{"compound": "ordered CdTe₀.₅Se₀.₅", "space_group": "P4̄m2, no. 115", "method": "r²SCAN", "high-frequency dielectric constant ε∞ (r2SCAN)": 7.15}
{"compound": "CaLa12Ni6", "space_group": "Im-3", "system": "interstitial H", "method": "r²SCAN", "interstitial hydrogen binding energy [eV]": 1.00, "V(host + one H atom) − V(host) [Å3]": 8.2, "change in total magnetic moment of the cell on adding one H atom [μB]": -2.9}
{"compound": "Ho5S7", "space_group": "C2/m", "method": "r²SCAN", "ρ [g/cm^3]": 6.49, "energy above the lowest-energy combination of other phases [meV atom⁻¹]": 3, "density of states at the Fermi level [per eV per atom]": 0.11}
{"compound": "Sc₁₀NS₁₃", "space_group": "Pm, no. 6", "system": "no spin", "method": "r²SCAN", "computed band gap Eg [eV]": 0.0}